Simulation summary

Task: estimate the optB88-vdW//rev-vdW-DF2 result for C6H6 on Ru(0001) (surface cell area 1.02 nm²) (remark: not checked against measurements).
Answer: mean adsorption energy per adsorbate at 1.0 per nm² (negative values mean binding) -2.20 eV, mean adsorption energy per adsorbate at 2.0 per nm² (negative values mean binding) -2.01 eV and mean adsorption energy per adsorbate at 2.9 per nm² (negative values mean binding) -1.63 eV

Task: estimate the HSE06 result for nitrogen incorporated on the oxygen sublattice complexed with a vacant oxygen site in HfSiO4 (I4_1/amd) (charge +2, spin 1/2, about Cs symmetry, nucleus: N with 1 Si at 1.77 Å and 2 Hf at 2.20 to 2.26 Å, part of the defect and with the most spin).
Answer: ¹⁴N A-tensor eigenvalue of smallest magnitude -12.9 MHz, ¹⁴N HFC principal value A_ii (second largest in magnitude) -14.0 MHz, largest-magnitude principal component of the nitrogen-14 hyperfine interaction 105 MHz and core contribution to A_iso(¹⁴N) -39.6 MHz

Q: What does r2SCAN give for an O atom (bonded to 2 Ga and 1 Zn at 1.83 to 1.94 Å) in low-density amorphous InGaZnO4 (5.53 g/cm³) (defect-free quenched configuration #1) (remark: such values missed their lab check; a learned potential made the glass)?
A: The ¹⁷O QCC (C_Q) is 5.00 MHz and the quadrupolar asymmetry parameter η_Q is 0.67.

Task: estimate the LAK on r2SCAN geometries result for the 36 In atoms in amorphous In-Ga-Zn oxide (In:Ga:Zn = 2:1:1) (defect-free, quenched sample 7) (remark: such values missed their lab check, which had only other elements; a learned potential made the glass).
Answer: ¹¹⁵In C_Q magnitude averaged over all sites 182 MHz, magnitude of the ¹¹⁵In quadrupole coupling constant C_Q averaged over the 3 atoms with 4 O nearest neighbors 266 MHz, magnitude of the ¹¹⁵In quadrupole coupling constant C_Q averaged over the 17 atoms with 5 O nearest neighbors 170 MHz and magnitude of the ¹¹⁵In quadrupole coupling constant C_Q averaged over the 16 atoms with 6 O nearest neighbors 180 MHz